Simulation summary

Formula; Method; Remark; Result
film of Ca (110) (Fm-3m) on AgGaTe2 (101) (I-42d); r2SCAN+rVV10; -; "shortest interfacial contact distance 2.79 Å; potential step due to the interface dipole -1.35 eV"
V (100)/monolayer antimonene contact; r2SCAN+rVV10; the sheet didn't stay whole; "rigid work of separation 3.687 J m-2; interlayer distance 1.955 Å; work function Φ of the contact 3.965 eV; shift of the vacuum level caused by the 2D overlayer 0.529 eV"